First-principles data

| Compound | Space group | Theory | Electric field gradient Vzz at Eu [×10²¹ V/m²] | Europium electric field gradient (EFG) asymmetry parameter | Unsigned quadrupole coupling constant (QCC) of Eu [MHz] | Highest NQR transition frequency for Eu [MHz] |
|---|---|---|---|---|---|---|
| monoclinic Eu2Sn3O8 | No. 12 | r2SCAN meta-GGA | -10.3 | 0.17 | 225 | 67.1 |